compound, symmetry, functional, remark, zone-centre longitudinal optic mode frequency [cm^-1]
rutile manganous fluoride, P42/mnm, B3LYP, the highest of several in any direction, 476
sanmartinite (zinc tungsten oxide), -, DFT-LDA, the highest of several in any direction, 888
tetragonal bismuth(III) oxyiodide, -, DFT (PBEsol), the highest of several in any direction, 480
YVO4, I41/amd, r2SCAN+D4, the highest of several in any direction, 973